Calculated properties

[r2SCAN+rVV10] monoclinic ZnNa2SiO4 [Pc]: static dielectric constant κ = 5.7
[HSEsol] tetragonal BeAg2SiTe4 [I-4]: static dielectric constant κ = 9.8
[HSE06] baddeleyite-type TaON: static dielectric constant κ = 23.5
[r2SCANh] LuPrO3 perovskite: static dielectric constant κ = 24.8
[r2SCAN] pseudobrookite TiSc2O5: static dielectric constant κ = 21.4
[PBE0] LiBiF4 [I41/a]: static dielectric constant κ = 23.3
[r2SCAN] rhombohedral Zr5Sc2O13 [R3]: static dielectric constant κ = 30.0
[HSE06] orthorhombic La2Sr2O5 [Cmce]: static dielectric constant κ = 32.0
[r2SCAN+U, with HSE06's ε∞] triclinic Fe9O10 [P-1]: static dielectric constant κ = 17.4
[r2SCAN+U, with HSE06's ε∞] tetragonal V2MnK2O7 [P-42_1m]: static dielectric constant κ = 6.7
[HSE06] CuCr2O4 [I41/amd]: static dielectric constant κ = 14.1
[r2SCAN] orthorhombic Ga2CaS4 [Cccm]: static dielectric constant κ = 10.6; vs measured: Ga2CaS4 (orthorhombic, Fddd): static permittivity 15